DFT results

At the r2SCAN with spin-orbit coupling level, LiAgTe [F$\bar{4}$3m] shows a spin splitting at the conduction edge in r2SCAN of 0.000 meV, a spin splitting at the valence edge in r2SCAN of 3 meV, a split-off energy of the valence edge in r2SCAN of 0.589 eV, a linear coefficient of the conduction edge's spin splitting in r2SCAN of 0.00 eV Å and a valley splitting of the valence edge in r2SCAN of 0.000 meV.
At the r2SCAN with spin-orbit coupling level, chalcopyrite CuGaTe$_2$ [I$\bar{4}$2d] shows a spin splitting at the conduction edge in r2SCAN of 0.000 meV, a Rashba coefficient of the conduction edge in r2SCAN of 0.00 eV Å and a valley splitting of the valence edge in r2SCAN of 0.000 meV.
According to r2SCAN with spin-orbit coupling, chalcopyrite CuGaSe$_2$ [I$\bar{4}$2d] has a spin splitting at the conduction edge in r2SCAN of 0.000 meV, a Rashba coefficient of the conduction edge in r2SCAN of 0.10 eV Å, a share of the conduction edge's spins on one axis in r2SCAN of 50 %, an overall share of the conduction edge's spins on one axis in r2SCAN of 50 % and a valley splitting of the valence edge in r2SCAN of 0.000 meV.
According to r2SCAN with spin-orbit coupling, Li2Hg2GeTe5 [C2] has a spin splitting at the conduction edge in r2SCAN of 4 meV, a Rashba coefficient of the conduction edge in r2SCAN of 0.32 eV Å, a share of the conduction edge's spins on one axis in r2SCAN of 61 %, an overall share of the conduction edge's spins on one axis in r2SCAN of 61 % and a valley splitting of the valence edge in r2SCAN of 0.000 meV.
At the r2SCAN with spin-orbit coupling level, Na4HgP2 [R-3m] shows a spin splitting at the conduction edge in r2SCAN of 0.000 meV, a spin splitting at the valence edge in r2SCAN of 0.000 meV, a linear coefficient of the conduction edge's spin splitting in r2SCAN of 0.00 eV Å, a linear coefficient of the valence edge's spin splitting in r2SCAN of 0.00 eV Å and a valley splitting of the valence edge in r2SCAN of 0.000 meV.
According to r2SCAN with spin-orbit coupling, K4HgSb2 [R-3m] has a spin splitting at the conduction edge in r2SCAN of 0.000 meV, a spin splitting at the valence edge in r2SCAN of 0.000 meV, a linear coefficient of the conduction edge's spin splitting in r2SCAN of 0.00 eV Å, a linear coefficient of the valence edge's spin splitting in r2SCAN of 0.00 eV Å and a valley splitting of the valence edge in r2SCAN of 0.000 meV.
According to r2SCAN with spin-orbit coupling, LuHSe2 [Cmc21] has a spin splitting at the conduction edge in r2SCAN of 8 meV, a share of the valence edge's spins on one axis in r2SCAN of 94 %, a spin splitting at the valence edge in r2SCAN of 0.000 meV, a Rashba coefficient of the valence edge in r2SCAN of 0.06 eV Å and a valley splitting of the valence edge in r2SCAN of 0.000 meV.
At the r2SCAN with spin-orbit coupling level, CaGaSnH [P3m1] shows a spin splitting at the conduction edge in r2SCAN of 15 meV, a spin splitting at the valence edge in r2SCAN of 0.000 meV, a Rashba coefficient of the valence edge in r2SCAN of 0.01 eV Å and a valley splitting of the valence edge in r2SCAN of 0.000 meV.
At the r2SCAN with spin-orbit coupling level, KTl$_2$NbTe$_4$ [I$\bar{4}$2m] shows a spin splitting at the conduction edge in r2SCAN of 0.000 meV, a share of the valence edge's spins on one axis in r2SCAN of 99 %, a spin splitting at the valence edge in r2SCAN of 9 meV, a linear coefficient of the valence edge's spin splitting in r2SCAN of 0.40 eV Å and a valley splitting of the valence edge in r2SCAN of 0.000 meV.
According to r2SCAN with spin-orbit coupling, Na$_3$SbS$_4$ [I$\bar{4}$3m] has a spin splitting at the conduction edge in r2SCAN of 0.000 meV, a spin splitting at the valence edge in r2SCAN of 0.000 meV, a split-off energy of the valence edge in r2SCAN of 0.044 eV, a Rashba coefficient of the conduction edge in r2SCAN of 0.00 eV Å and a valley splitting of the valence edge in r2SCAN of 0.000 meV.
At the r2SCAN with spin-orbit coupling level, HgGeSe$_3$ [C222$_1$] shows a spin splitting at the conduction edge in r2SCAN of 0.000 meV, a Rashba coefficient of the conduction edge in r2SCAN of 0.03 eV Å and a valley splitting of the valence edge in r2SCAN of 0.000 meV.
According to r2SCAN with spin-orbit coupling, Cs$_2$PbSe$_2$ [Ibam] has a spin splitting at the conduction edge in r2SCAN of 0.000 meV, a spin splitting at the valence edge in r2SCAN of 0.000 meV, a Rashba coefficient of the conduction edge in r2SCAN of 0.00 eV Å, a Rashba coefficient of the valence edge in r2SCAN of 0.00 eV Å and a valley splitting of the valence edge in r2SCAN of 0.000 meV.
At the r2SCAN with spin-orbit coupling level, TlIn$_3$AsP$_3$ [Pmm2] shows a spin splitting at the conduction edge in r2SCAN of 1 meV, a Rashba coefficient of the conduction edge in r2SCAN of 0.32 eV Å, a share of the conduction edge's spins on one axis in r2SCAN of 53 %, an overall share of the conduction edge's spins on one axis in r2SCAN of 53 % and a valley splitting of the valence edge in r2SCAN of 0.000 meV.
According to r2SCAN with spin-orbit coupling, AuSiP [R3m] has a spin splitting at the conduction edge in r2SCAN of 88 meV, a share of the valence edge's spins on one axis in r2SCAN of 85 %, a spin splitting at the valence edge in r2SCAN of 16 meV, a Rashba coefficient of the valence edge in r2SCAN of 0.23 eV Å and a valley splitting of the valence edge in r2SCAN of 0.000 meV.
At the r2SCAN with spin-orbit coupling level, tetragonal Li2HgSnTe4 [I-4] shows a spin splitting at the conduction edge in r2SCAN of 1 meV, a Rashba coefficient of the conduction edge in r2SCAN of 0.12 eV Å, a share of the conduction edge's spins on one axis in r2SCAN of 50 %, an overall share of the conduction edge's spins on one axis in r2SCAN of 50 % and a valley splitting of the valence edge in r2SCAN of 0.000 meV.